Simulation summary

r2SCAN ΔSCF predicts that a Hf atom (bonded to 5 O at 2.03 to 2.24 Å; 2.9 Å into the orthorhombic Hf0.5Zr0.5O2 from the electrode's outer plane that the polarization points away from) in a stack of orthorhombic Hf₀.₅Zr₀.₅O₂ capacitor with TiN(111) electrodes (remark: atoms' shifts narrowly missed their lab check; one small model of the interface; the stack's own moments are left out; a final state screened by an electron from the metal, up to 1 eV under the poorly screened one; the oxide's binding energies are probably too high) has an E_B^F(Hf 4f, solid) − E_B^V(Hf 4f, HfF₄ gas) of -9.04 eV.
HSE06 ΔSCF gives the mean line of the regular Hf atoms inside the orthorhombic HfO2 in a stack of layer of (100)-oriented o-HfO₂ with an amorphous SiO₂ underlayer (remark: one small model of the interface) a difference of the Hf 4f binding energy from that of gaseous HfF4 (the solid's counted from the valence band maximum of orthorhombic HfO2, and the gas's from the vacuum level) of -11.65 eV.
PBEsol ΔSCF on r2SCAN geometries gives a Hf atom (bonded to 5 O at 2.06 to 2.25 Å and 2 Pt at 2.72 to 3.27 Å; 2.5 Å into the monoclinic HfO2(010) from the electrode's outer plane) in a stack of monoclinic HfO2(010) between Pt(111) electrodes (remark: atoms' shifts narrowly missed their lab check; one small model of the interface; the oxide's binding energies are probably too high) an E_B^F(Hf 4f, solid) − E_B^V(Hf 4f, HfF₄ gas) of -8.99 eV.
PBEsol ΔSCF on r2SCAN geometries gives a Hf atom (bonded to 5 O at 1.91 to 2.18 Å; 3.0 Å into the monoclinic HfO2(001) from the electrode's outer plane) in a stack of monoclinic HfO2(001) between TaC(001) electrodes (remark: atoms' shifts narrowly missed their lab check; one small model of the interface; a final state screened by an electron from the metal, up to 1 eV under the poorly screened one; the oxide's binding energies are probably too high) an E_B^F(Hf 4f, solid) − E_B^V(Hf 4f, HfF₄ gas) of -8.42 eV.
LAK ΔSCF on r2SCAN geometries predicts that a Hf atom (bonded to 4 O at 2.02 to 2.34 Å and 1 Ti at 2.87 Å; 2.6 Å into the monoclinic HfO2(001) from the electrode's outer plane) in a stack of TiN(111)/m-HfO₂(001)/TiN(111) stack (remark: atoms' shifts narrowly missed their lab check; one small model of the interface; the oxide's binding energies are probably too high) has an E_B^F(Hf 4f, solid) − E_B^V(Hf 4f, HfF₄ gas) of -9.61 eV.
PBEsol ΔSCF on r2SCAN geometries gives a Hf atom (bonded to 6 O at 2.00 to 2.25 Å; bonded to the added O; 2.9 Å into the amorphous HfO2 from the electrode's outer plane) at interstitial O (2.0 Å into the amorphous HfO2 from the electrode's outer plane) in a stack of amorphous HfO₂/amorphous SiO₂ stack sandwiched between TiN(001) electrodes with 1.7 additional oxygen atoms/nm² (remark: atoms' shifts narrowly missed their lab check; one small model of the interface; includes a wider rearrangement of the stack; atoms move off their sites; the oxide's binding energies are probably too high) an E_B^F(Hf 4f, solid) − E_B^V(Hf 4f, HfF₄ gas) of -8.38 eV.
LAK ΔSCF on r2SCAN geometries predicts that a Hf atom (bonded to 5 O at 2.05 to 2.15 Å; 2.2 Å from the defect's centre; 2.8 Å into the amorphous HfO2 from the electrode's outer plane) at an O vacancy (1.8 Å into the amorphous HfO2 from the electrode's outer plane) in a stack of amorphous HfO2 between Ti3AlC(001) electrodes (remark: atoms' shifts narrowly missed their lab check; one small model of the interface; the stack's own moments are left out; a final state screened by an electron from the metal, up to 1 eV under the poorly screened one; the oxide's binding energies are probably too high) has an E_B^F(Hf 4f, solid) − E_B^V(Hf 4f, HfF₄ gas) of -8.41 eV.
r2SCAN ΔSCF gives a Hf atom (bonded to 6 O at 2.02 to 2.31 Å and 1 N at 2.36 Å; 2.3 Å into the amorphous HfO2 from the electrode's outer plane) in a stack of amorphous HfO₂ layer between (001)-oriented TaN electrodes (remark: atoms' shifts narrowly missed their lab check; one small model of the interface; a final state screened by an electron from the metal, up to 1 eV under the poorly screened one; the oxide's binding energies are probably too high) an E_B^F(Hf 4f, solid) − E_B^V(Hf 4f, HfF₄ gas) of -8.15 eV.
PBEsol ΔSCF on r2SCAN geometries predicts that a Hf atom (bonded to 4 O at 1.95 to 2.21 Å and 2 W at 2.87 to 3.38 Å; 2.7 Å into the amorphous HfO2 from the electrode's outer plane) in a stack of W(110)/a-HfO₂/W(110) (remark: atoms' shifts narrowly missed their lab check; one small model of the interface; the stack has a lower, rebuilt form; a final state screened by an electron from the metal, up to 1 eV under the poorly screened one; the oxide's binding energies are probably too high) has an E_B^F(Hf 4f, solid) − E_B^V(Hf 4f, HfF₄ gas) of -9.49 eV.
PBEsol ΔSCF on HSE06 geometries gives the mean line of the regular Hf atoms inside the amorphous HfO2 in a stack of film of HfO₂ on SiO₂-covered Si(110) (remark: one small model of the interface) a difference of the Hf 4f binding energy from that of gaseous HfF4 (the solid's counted from the valence band maximum of Si, and the gas's from the vacuum level) of -8.36 eV.
LAK ΔSCF on r2SCAN geometries gives a Hf atom (bonded to 7 O at 2.09 to 2.27 Å; 2.3 Å from the defect's centre; 2.8 Å into the orthorhombic Hf0.5Zr0.5O2 from the electrode's outer plane that the polarization points away from) at an O vacancy (3.9 Å into the orthorhombic Hf0.5Zr0.5O2 from the electrode's outer plane that the polarization points away from) in a stack of W(001)/o-Hf₀.₅Zr₀.₅O₂/W(001) heterostructure with excess O at an areal density of 6.0 nm⁻² (remark: atoms' shifts narrowly missed their lab check; one small model of the interface; the stack has a lower, rebuilt form; includes a wider rearrangement of the stack; a final state screened by an electron from the metal, up to 1 eV under the poorly screened one; the oxide's binding energies are probably too high) an E_B^F(Hf 4f, solid) − E_B^V(Hf 4f, HfF₄ gas) of -8.46 eV.
HSE06 ΔSCF predicts that the mean line of the regular Hf atoms inside the amorphous HfO2 in a stack of (001)Si/HfO₂ structure (remark: one small model of the interface) has a difference of the Hf 4f binding energy from that of gaseous HfF4 (the solid's counted from the valence band maximum of Si, and the gas's from the vacuum level) of -9.03 eV.
HSE06 ΔSCF gives the mean line of the regular Hf atoms inside the orthorhombic Hf0.5Zr0.5O2 in a stack of layer of (100)-oriented o-Hf₀.₅Zr₀.₅O₂ with an amorphous Al₂O₃ underlayer (remark: one small model of the interface; the alloy is an ordered stand-in) a difference of the Hf 4f binding energy from that of gaseous HfF4 (the solid's counted from the valence band maximum of orthorhombic Hf0.5Zr0.5O2, and the gas's from the vacuum level) of -11.64 eV.
r2SCAN ΔSCF gives a Hf atom (bonded to 5 O at 1.98 to 2.40 Å; 2.5 Å into the monoclinic HfO2(010) from the electrode's outer plane) in a stack of monoclinic HfO2(010) between Mo(110) electrodes (remark: atoms' shifts narrowly missed their lab check; one small model of the interface; a final state screened by an electron from the metal, up to 1 eV under the poorly screened one; the oxide's binding energies are probably too high) an E_B^F(Hf 4f, solid) − E_B^V(Hf 4f, HfF₄ gas) of -9.03 eV.
r2SCAN ΔSCF on HSE06 geometries gives the mean line of the regular Hf atoms inside the amorphous HfO2 in a stack of amorphous La₂O₃ film on amorphous HfO₂ (remark: one small model of the interface) a Hf 4f core-level shift vs. HfF₄ gas (solid BE from the a-La₂O₃ VBM, gas BE from the vacuum level) of -10.24 eV.
LAK ΔSCF on r2SCAN geometries gives the mean line of the regular Hf atoms 3 to 5.5 Å from the metal in the amorphous HfO2 in a stack of Ru(0001)/a-HfO₂/Ru(0001) (remark: one small model of the interface; the stack has a lower, rebuilt form; the oxide's binding energies are probably too high) an E_B^F(Hf 4f, solid) − E_B^V(Hf 4f, HfF₄ gas) of -8.70 eV.